{"formula": "a-SiO₂ with 4.1 OH/nm²", "case": "etch step (*O)3Si(OH) + FNO(g) → (*O)3SiF + OH(NO)(g) (FNO replacing OH), at a site where one Si atom starts bonded to O at 1.59, O at 1.61, O at 1.64, O at 1.65 Å, 1.45 nm² cell", "xc": "r²SCAN+rVV10", "remark": "one patch of a glass that a learned potential made; one site of one small amorphous model; the surface is metastable, as it has a lower form", "zero-point correction to the adsorption energy before reaction [eV]": 0.04, "zero-point correction to the reaction energy (from the separated reactants to the separated products) [eV]": 0.02}
{"formula": "amorphous Si₃N₄ terminated with 4.3 F atoms and 4.3 NH groups per nm²", "case": "etch step (*N)3SiF + HCl(g) → (*N)2SiClF + *NH (HCl breaking the Si-N back bond), at the Si that starts bonded to F at 1.58, N at 1.73, N at 1.77 and N at 1.80 Å, whose 1.77 Å bond breaks, 1.16 nm² cell", "xc": "r²SCAN+rVV10", "remark": "one patch of a glass that a learned potential made; one site of one small amorphous model; the surface is metastable, as it has a lower form", "zero-point correction to the adsorption energy before reaction [eV]": 0.05}
{"formula": "Si(111), with one F on each top Si atom", "case": "etch step (*Si)3Si• + CH3F(g) → (*Si)3SiF + CH3(g) (the dangling bond taking F from CH3F), 1.15 nm² cell", "xc": "r²SCAN+rVV10", "zero-point correction to the adsorption energy before reaction [eV]": 0.03, "zero-point correction to the reaction energy (from the separated reactants to the separated products) [eV]": -0.18}
{"formula": "H-passivated Si₀.₅Ge₀.₅(001)-2×1, except at the reaction site, pseudomorphic to Si with −2.0% in-plane strain", "case": "reaction Ge2H6(g) → GeH3* + GeH3* (dissociative adsorption) at the two atoms of one dimer (bare Si and bare Si), 2.36 nm² cell", "xc": "r²SCAN+rVV10", "remark": "one random arrangement of the alloy", "zero-point correction to the adsorption energy before reaction [eV]": 0.01, "zero-point correction to the reaction energy (from the separated reactants to the product) [eV]": 0.03}
{"formula": "a-HfO₂ with 6.7 OH/nm²", "case": "etch step *Hf + *OH + HF(g) → *Hf-F + H2O(g) (HF turning OH into H2O), 1.19 nm² cell", "xc": "r²SCAN+rVV10", "remark": "one patch of a glass that a learned potential made", "zero-point correction to the adsorption energy before reaction [eV]": 0.05}